Within r2SCAN-D4//ωB97X-D3(BJ), the gas-phase dissociative electron attachment e⁻ + NbF4(OtBu) → NbF4⁻ + OtBu (remark: not checked against measurements) is found to have a thermochemical threshold energy at 0 K of 2.81 eV.
Ge_Si at the 60° perfect dislocation in silicon [Fd-3m] (Burgers vector 1/2⟨110⟩, line along ⟨110⟩, glide plane (111), core structure: glide set, with a 5/7 ring and its core atoms paired along the line, one defect per 15.4 Å of line) was studied in HSE06 on r2SCAN geometries (remark: not checked against measurements), where its most stable charge state (at the core, Fermi level at mid-gap) equals 0.00 e and its most stable charge state (in the bulk, Fermi level at mid-gap) equals 0.00 e.
La on Zr's site next to a vacancy of O in monoclinic ZrO2 [P21/c] (charge -2, spin 1/2, on the O site with 3 Zr at a mean 2.09 Å, about C1 symmetry, nucleus: Zr with 6 O at 2.16 to 2.46 Å, with the most spin) was studied in r2SCAN on HSE06 geometries (remark: hardly checked against measurements for such a metal; the orbital term is left out, and may be large; the isotropic part lacks core polarization; in a test radical the isotropic part was over 25% off the all-electron value), where its axial ⁹¹Zr hyperfine coupling b (A∥ = a + 2b) equals 11.0 MHz.
Within rev-vdW-DF2, Sc(N(CH3)2)3 adsorbed on Al/Sc-terminated Al3Sc(111) precovered with 6.9 CH3 per nm² (2.03 nm² cell) is found to have a net Bader charge on the adsorbate of -0.02 e, a work function change on adsorption of 0.27 eV and a highest harmonic wavenumber of the adsorbate of 2983 cm-1.
the aqueous cleavage of the In-N bond of In(NH2)2(NH3)-NHIn(NH2)2(NH3) (a cluster model of InN) by OH⁻ (3 further explicit waters, etchant at 1 mol/L, hydrolysis) was studied in r2SCAN-D4/SMD//B3LYP-D4 (remark: this method missed its lab check; the metal has fewer neighbors than in many solids, so may react far more easily than its film; the metal may hold too few waters; ωB97M-V's barriers on metals are below measured ones; forms with a further bridge, which can be much lower, were left out), where its Gibbs energy barrier at 25 °C (largest rise from the reactants or any minimum reached first) equals 42.5 kJ/mol and its log10 of the Eyring rate per bond in s⁻¹ (25 °C, 1 mol/L of etchant) equals 5.3.
Boron substituting for selenium (B_Se) in ordered Mg0.25Zn0.75Se [P-43m] (an ordered alloy) was studied in r2SCAN (remark: this charge state isn't settled), where its Bader charge of the B atom (defect charge +5) equals 0.88 e, its Bader charge of the B atom (defect charge +3) equals 0.43 e, its Bader charge of the B atom (defect charge -1) equals -0.76 e and its Bader charge of the B atom (defect charge -2) equals -0.99 e.
The band of the O-H stretch of weakly hydrogen-bonded OH bonded to Si (the lower in wavenumber of 2 such; 2 modes per cell) at the reacting site before the step O-HfCl3* + Me2NNH2 → O-HfCl2(NHNMe2)* + HCl (earlier: HfCl4 binds at O-H and loses Cl as HCl) on hydroxylated (101) face of α-cristobalite SiO2 with 4.9 OH nm⁻² present as single silanols (1.6 nm² cell) was studied in PBEsol (remark: such values missed their lab check in r2SCAN+rVV10), where its harmonic wavenumber (intensity-weighted mean) equals 3518 cm-1.
Within RPBE-D3//r2SCAN+rVV10, octafluorocyclobutane adsorbed on GaN(0001), with NH2 on three in four of the top Ga atoms and NH3 on the rest (coverage 0.95 per nm², intact) (remark: not checked against measurements; the slab has an unscreened polarization field) is found to have an adsorption energy (negative if bound) of -0.22 eV.
Within r2SCAN with half a core hole, the mean spectrum of 8 random O atoms in a-InGaZnO4 (cooling rate 3 K/ps) (defect-free, quenched sample 5, 1 eV broadening, energy scale calibrated to ZnO's measured peak) (remark: not checked against measurements; a learned potential made the glass) is found to have a peak cross-section of the O K-edge absorption (1st of 2 peaks) of 0.93 Mb and a peak cross-section of the O K-edge absorption (2nd of 2 peaks) of 0.93 Mb.
Al(C2H5)3* → Al(C2H5)2* + C2H5* on Al-terminated Al3Ta(110) with 2.9 N(CH3)2 nm⁻² preadsorbed (1.4 nm² cell) was studied in harmonic transition-state theory on rev-vdW-DF2 (remark: this method missed its lab check on clean surfaces' barriers; it may split as it lands; the layer rearranges into a higher form than its reference, and a lower one may exist; may be too fast, as any rise to the separated fragments isn't counted), where its log10 of the forward rate constant in s⁻¹ (200 °C) equals 8.5, its log10 of the forward rate constant in s⁻¹ (300 °C) equals 8.8 and its log10 of the forward rate constant in s⁻¹ (400 °C) equals 9.0.
Within HSE06, zirconium substituting for indium (Zr_In) in ordered In0.5Al0.5P [P-4m2] is found to have a distance from the Zr atom to its nearest neighbour, P (charge +1) of 2.53 Å, a displacement of the Zr atom from the lattice site (charge +1) of 0.02 Å, a distance from the Zr atom to its nearest neighbour, P (charge -1) of 2.54 Å and a displacement of the Zr atom from the lattice site (charge -1) of 0.01 Å.
the first intermediate (IM1) of the aqueous Ga(OH)2(H2O)-PH2 + HF reaction (Ga–P cleavage, GaP cluster model) (4 further explicit waters, etchant at 1 mol/L, a path on which the metal first binds the new group; at this point: with the bond whole and no new group other than water on the metal) was studied in B3LYP-D4/C-PCM, where its Ga-P distance (bond to the leaving group) equals 2.735 Å.
a single Ta adatom on clean NiAl(110) was studied in transition-state theory on rev-vdW-DF2 with r2SCAN+rVV10's prefactor (remark: the same calculation in r2SCAN+rVV10 missed its lab check on barriers), where its rate per path of hopping in the second easiest direction (25 °C) equals 1.1e-05 s⁻¹, its rate per path of hopping in the second easiest direction (100 °C) equals 0.039 s⁻¹, its rate per path of hopping in the second easiest direction (250 °C) equals 420 s⁻¹ and its rate per path of hopping in the second easiest direction (400 °C) equals 72000 s⁻¹.
FE Hf0.5Zr0.5O2(111) (Pca2_1) between (111)-oriented iridium plates with no voltage across them (6 cation planes thick, ordered alloy, fcc Ir strained to fit the film, abrupt single-domain model, polarization counted from cubic fluorite, with 1 O added for each outermost cation at its top interface) was studied in LDA on r2SCAN+rVV10 geometries (remark: not checked against measurements), where its difference between the polarities in the two interfaces' mean electron barrier (polarized up minus down) equals -0.10 eV and its energy difference between the polarities (polarized up minus down) equals -1.14 J/m².
A Ga atom (bonded to 4 O; 3.07 Å from the defect) at interstitial H (charge +1; as a hydroxyl; nearest metals Ga at 2.3 Å, Ga at 2.4 Å, Ga at 2.6 Å, Zn at 2.6 Å and Ga at 3.1 Å) in amorphous Ga-Zn oxide (Ga:Zn = 5:1) was studied in r2SCAN (remark: not checked against measurements; a learned potential made the glass; without the cell's charged background, about 0.2 eV higher per unit of positive charge; with the core hole its sign may differ), where its initial-state Ga 1s binding-energy shift (relative to its element's mean in the defect-free film) equals 0.20 eV and its initial-state Ga 1s binding-energy shift (relative to the same atom without the defect) equals 0.12 eV.
An O atom (neighbours Zn at 2.02 Å (which has 4 O), Zn at 2.06 Å (4 O), Zn at 2.08 Å (4 O), In at 2.13 Å (5 O); 2.32 Å from the defect) at an O vacancy (charge +2; the missing O was bonded to 3 In and 2 Zn; nearest metals Zn at 2.2 Å, In at 2.4 Å, In at 2.4 Å, Zn at 2.4 Å and In at 2.6 Å) in amorphous In-Zn-O with In:Zn = 1:2 (1 eV broadening, energy scale calibrated to ZnO's measured peak) was studied in r2SCAN with half a core hole (remark: not checked against measurements; a learned potential made the glass), where its peak cross-section of the O K-edge absorption (1st of 3 peaks) equals 1.33 Mb, its peak cross-section of the O K-edge absorption (2nd of 3 peaks) equals 0.79 Mb and its peak cross-section of the O K-edge absorption (3rd of 3 peaks) equals 0.64 Mb.
Within HSE06-D3(BJ)//r2SCAN+rVV10, a neutral Sb atom on N's site in pristine AlN(11-20) (1.07 nm² cell) (remark: includes a rearrangement of the surface; its k-points omit Γ, so the gap may be too wide) is found to have a calculated gap of the thin slab with its surface states (with Sb in the top atomic layer) of 3.65 eV, a highest occupied level of the slab (with Sb in the top atomic layer, relative to vacuum) of -5.97 eV, a lowest unoccupied level of the slab (with Sb in the top atomic layer, relative to vacuum) of -2.31 eV, a calculated gap of the thin slab with its surface states (with Sb in the second atomic layer) of 2.76 eV, a highest occupied level of the slab (with Sb in the second atomic layer, relative to vacuum) of -5.04 eV and a lowest unoccupied level of the slab (with Sb in the second atomic layer, relative to vacuum) of -2.28 eV.
an individual Fe atom on the (100) surface of Cu (unreacted with the surface) was studied in RPBE (remark: the same calculation in r2SCAN+rVV10 missed its lab check), where its binding energy against the free atom (positive if bound) equals 2.49 eV.
Within B3LYP-D4/C-PCM with no outer waters, [ReO3(C3H3O4)(H2O)2](aq) (distorted octahedral, singlet, ligand bound by 1 carboxyl O, protonated at carboxyl O; ligand, in any protonation state: malonate) is found to have a O-H bond length of the most positive H of 0.978 Å, a zero-point energy of 336.4 kJ/mol and a coordination number of Re of 6.
A Ga atom (bonded to 4 O; to 5 O without the defect; 2.29 Å from the defect) at an O vacancy (charge 0; the missing O was bonded to 1 In and 3 Ga; nearest metals Ga at 1.6 Å, Ga at 1.7 Å, Ga at 2.3 Å, In at 2.7 Å and Ga at 3.2 Å) in amorphous In-Ga-O with In:Ga = 1:2 was studied in LAK on r2SCAN geometries (remark: such values missed their lab check; a learned potential made the glass), where its quadrupole coupling C_Q of ⁷¹Ga equals 31.6 MHz.
Within HSE06 on r2SCAN geometries, a Ga atom (bonded to 4 O; 3.40 Å from the defect) at an O vacancy (charge 0; the missing O was bonded to 1 Ga and 2 Zn; nearest metals Ga at 1.4 Å, Zn at 1.5 Å, Zn at 1.8 Å, Ga at 3.3 Å and Ga at 3.4 Å) in amorphous Ga-Zn oxide (Ga:Zn = 1:1) (remark: such values missed their lab check; a learned potential made the glass) is found to have a quadrupole coupling C_Q of ⁷¹Ga of 14.0 MHz.
Interstitial Pd in As2Se3 [C2/m] was studied in r2SCAN+rVV10 with HSE06 band edges (remark: a lower state may be missing; a further charge may be stable; a charge may not be stable; this method missed its lab check), where its highest stable charge equals 2 e and its lowest stable charge equals 0.00 e.
Within r2SCAN+rVV10, the reaction Bi(CH3)3(g) → Bi(CH3)2* + CH3* (dissociative adsorption; Bi(CH3)2 goes to the As atom and CH3 to the Ga atom) at two bonded surface atoms (bare Ga and bare As) on clean GaAs(110) (1.35 nm² cell) is found to have a length of the new Bi-As bond in the product of 2.73 Å and a length of the new C-Ga bond in the product of 1.97 Å.
a ferroelectric Pca2_1 ZrO2(001) film sandwiched between Mo(110) electrodes under short-circuit conditions (8 cation planes thick, bcc Mo strained to fit the film, abrupt single-domain model, polarization counted from cubic fluorite, with 1/2 H added for each outermost cation at its top interface, polarized away from the top interface) was studied in r2SCAN+rVV10 (remark: not checked against measurements), where its out-of-plane electric field in the film (negative if it opposes the polarization) equals -0.9 MV/cm.